When monoclinic PbC10N2H8Br2 [C2/m] is calculated with r2SCAN+rVV10, the layer electron affinity is 3.86 eV, the layer thickness between outermost nuclei is 4.35 Å, the layer spacing in the crystal is 5.98 Å and the shortest contact between layers is 2.81 Å.
When a (001)-oriented tetragonal Ba2InGa4Al3 surface [P-4m2] (outermost layer a half-occupied layer of Ba, subsurface Al) is calculated with r2SCAN, the work function is 2.39 eV.
We ran r2SCAN+rVV10 on a (111)-oriented cubic AsTe surface [Fm-3m] (outermost layer a half-occupied layer of As, subsurface Te) and found that its outer atoms move out from slab middle (As) is -0.28 Å.
When Sn on As's site in RhSbAs [P21/c] is calculated with r2SCAN with HSE06 band edges, the transition level above valence band (0/-1) is 0.01 eV and the transition level below conduction band (0/-1) is 0.58 eV.
We ran HSE06 on the molybdenum–carbon complex (Mo_{In}–C_{O}) in bixbyite indium sesquioxide [Ia-3] (remark: a level of C_O–Mo_In may be missing) and found that its metastable transition level above valence band (+5/+4) is 1.14 eV, its metastable transition level below conduction band (+5/+4) is 1.47 eV, its metastable transition level above valence band (+4/+3) is 0.89 eV, its metastable transition level below conduction band (+4/+3) is 1.72 eV, its metastable transition level above valence band (+3/+2) is 2.04 eV and its metastable transition level below conduction band (+3/+2) is 0.56 eV.
When a neutral missing platinum atom (v_{Pt}) in hexagonal Pt2B [P6_3/mmc] (Pt-rich) is calculated with r2SCAN (remark: Another defect let the crystal relax to a form that is 26 meV per atom lower, so the crystal is unstable at 0 K, and these numbers are for the undistorted form), the formation energy is 1.03 eV.
When Be_{i} migration in zinc(II) selenide (doubly positive) is calculated with HSE06, the migration barrier (in all three dimensions) is 1.09 eV.
When SiO2 (amorphous) is measured, the electron affinity is 0.9 eV (298 K). When the (100) surface of SiO2 [Fd-3m] (ending in half a plane of O over Si, from the bulk band edges) is calculated with r2SCAN, the electron affinity is 1.36 eV.
When the (100) surface of Mg7NiO8 [P4/mmm] (ending in Mg4O4 over Mg3NiO4 and, on the other side, ending in Mg3NiO4 over Mg4O4) is calculated with r2SCAN+U, the mean surface energy is 1.10 J/m², the filled surface states above valence top is 0.27 eV, the empty surface states below conduction bottom is 0.55 eV and the mean tensile surface stress averaged over directions is 3.4 N/m.
We ran r2SCAN with HSE06 band edges on a sulfur self-interstitial (S_{i}) in α-terbium sesquisulfide (defect formation energy minimized over growth conditions) (remark: further charges may be stable) and found that its formation energy with Fermi level at valence band top (charge +2) is 0.25 eV, its formation energy with Fermi level at valence band top (charge +1) is 1.01 eV and its formation energy with Fermi level at valence band top (charge 0) is 1.62 eV.
When the (102) surface of SrMgSbF [P4/nmm] (ending in MgF over Sb, from the bulk band edges) is calculated with r2SCAN, the electron affinity is 2.47 eV.
When Co_{i} migration in magnesia (net charge 0, unpaired electrons: 1) is calculated with HSE06, the migration barrier (in all three dimensions) is 0.14 eV.
When a (011)-oriented monoclinic SrMgCo2F8 surface [P2/m] (outermost layer a half-occupied layer of MgF2, subsurface F) is calculated with r2SCAN+U, the surface energy is 0.43 J/m2.
When a random alloy of Sn0.762Pt0.238Se2 [P-3m1] is calculated with r2SCAN+rVV10, the volume is 25.4 Å³/atom.
When a (10-10)-oriented hexagonal Mn2Ge surface [P6_3/mmc] (outermost layer MnGe, subsurface 2 Mn) is calculated with r2SCAN, the work function is 4.17 eV.
We ran HSE06 on the oxygen–silicon complex (O_{i}–Si_{C}) in 4H-silicon carbide (remark: the host may rearrange around Si_C–O_i(+4); Si_C–O_i(+4) may not be converged) and found that its metastable transition level above valence band (+4/+3) is 0.43 eV and its metastable transition level below conduction band (+4/+3) is 2.71 eV.